DFT results

| Compound | Symmetry | Case | Theory | Remark | net magnetic moment μ [Bohr magnetons per atom] | experimental value |
|---|---|---|---|---|---|---|
| CrIr3 | P63/mmc | +2.25% uniaxial strain along [0001] | MVS | - | 0.3 | - |
| Co1 Pd7 | #225 | at the lattice parameters of CoFe₇ | DFT (LDA) | - | 0.4 | - |
| Ir1 Mn1 Ru1 Ti1 | #131 | - | MS1 | - | 1.0 | - |
| Ga1 Mn2 Ti1 | #225 | at the lattice parameters of TiRu₂Ga | r²SCAN-L | doubtful | 0.8 | - |
| Br6 Mg2 Mn1 | #148 | - | vdW-DF-C09 | - | 0.6 | - |
| Pt2 Se7 Te1 V2 | #156 | FM state | DFT (LDA) | - | 0.2 | - |
| Ag2FeCuBi2O8 | P-4 | - | DFT (LDA) | - | 0.2 | - |
| Cr1 Ni3 Pt4 | #139 | uniaxial [001] strain of -2.4% | TM | - | 0.6 | - |
| Co2 Cu5 Ni5 | #12 | - | DFT-PBEsol | - | 0.5 | - |
| Mn8V3CrIr4 | Pm-3m | - | DFT-PBEsol | doubtful | 1.1 | - |
| FeAu3Cu | C2/c | - | hybrid DFT (HSE06) | - | 0.7 | - |
| Nb3 S4 Se4 Ti1 | #156 | - | r²SCAN+D3(BJ)-ATM | - | 0.2 | - |
| Cd1 F6 V1 | #225 | magnetic moments reversed on every other (111) plane | hybrid DFT (HSE06) | - | 0.0 | - |
| LiSc2OsO6 | P21/c | +1.5% biaxial strain in the (001) plane, other dimensions held | hybrid DFT (HSE06) | - | 0.3 | - |
| F3 In1 Ni1 | #221 | - | PBEsol+U | - | 0.0 | - |
| Pd3 V1 | #194 | (0001) plane strained biaxially by +1.5%, remaining dimensions unchanged | rVV10 | - | 0.3 | - |
| Ti2Cu3 | P4/nmm | +3.6% biaxial strain in the (001) plane | hybrid DFT (HSE06) | - | 0.1 | - |
| Co1 Fe1 Ga1 V1 | #216 | - | DFT (r2SCAN) | doubtful | 0.3 | - |
| TiVPt2Se8 | P2/m | on the lattice of ZrVPt2Se8 | GAM | - | 0.1 | - |
| Fe2 Ge1 Ni9 | #123 | - | hybrid DFT (HSE06) | - | 1.2 | - |
| Hf1 Ta1 Te6 V1 | #146 | - | rev-vdW-DF2 | - | 0.2 | - |
| Au2 Co1 In2 | #164 | - | LDA (VWN) | - | 0.3 | - |
| O | #136 | external pressure of 2 GPa | HSE06+D3 | - | 1.0 | - |
| Cd1 F6 Mo1 | #148 | - | hybrid DFT (HSE06) | - | 0.2 | - |
| CrPt3Se8 | C2/m | - | hybrid DFT (HSE06) | - | 0.2 | - |
| Fe2Rh8Zn2SnPb3 | I4/mmm | +1.6% uniaxial strain along [001], other dimensions held | HSE12s | doubtful: the run may have ended in a false, metastable or unconverged electronic or spin state | 0.6 | - |
| Al1 Co6 Mn5 | #65 | - | DFT (r2SCAN) | - | 1.7 | - |
| Pt3 S3 Se7 V2 | #156 | - | vdW-DF-C09 | - | 0.2 | - |
| Hf2 O6 U1 | #12 | - | OFR2 | - | 0.2 | - |
| Co3 Nb1 | #225 | at the lattice parameters of NbCu₃ | DFT-PBEsol | - | 0.9 | unstrained Co3 Nb1 (C15, Fd-3m): saturation moment per atom = 0.128 μB |
| Li3 Np1 S4 | #69 | - | PBEsol+SOC | - | 0.2 | - |
| TaCr2AlC2 | P63/mmc | - | PBEsol+SOC | - | 0.5 | - |